Sr₄Sb₃ (I4̄3d) by HSEsol+SOC -> near-Fermi-level density of states (DOS, window half-width ≈ 0.4 eV) 0.615 states/eV per atom
Pt₂Si₃ (P6₃/mmc), Pb_Pt defect, 25% Pb by DFT (PBEsol) -> near-Fermi-level density of states (DOS, window half-width ≈ 0.4 eV) 0.291 states/eV per atom
Sr3Ir4Sn4 (I-42m) by HISS -> near-Fermi-level density of states (DOS, window half-width ≈ 0.4 eV) 0.407 states/eV per atom
MgNi₂AuN (P4/mmm), As_N defect, 16.7% As by HSE06 hybrid DFT -> near-Fermi-level density of states (DOS, window half-width ≈ 0.4 eV) 0.294 states/eV per atom
PtFe₅ (P1̄) by HSE06 hybrid DFT -> near-Fermi-level density of states (DOS, window half-width ≈ 0.4 eV) 0.335 states/eV per atom, degree of spin polarisation around EF -29.74 %, largest single-site spin moment (m_max) 3.206 Bohr magnetons
Pt₅Zn₆ (Immm), V_Zn× defect (13-fold site), 33-atom cell by r2SCAN meta-GGA -> near-Fermi-level density of states (DOS, window half-width ≈ 0.4 eV) 0.239 states/eV per atom
Zr₂PtPdAl₂ (P6̄m2) by r2SCAN+SOC -> near-Fermi-level density of states (DOS, window half-width ≈ 0.4 eV) 0.614 states/eV per atom
TiRhCoSn (F4̄3m), Ga_Sn defect, 1 in 8 by DFT (PBEsol) (remark: not the ground state) -> near-Fermi-level density of states (DOS, window half-width ≈ 0.4 eV) 0.719 states/eV per atom, degree of spin polarisation around EF -8.66 %, cell spin magnetic moment 13.64 Bohr magnetons, largest single-site spin moment (m_max) 1.247 Bohr magnetons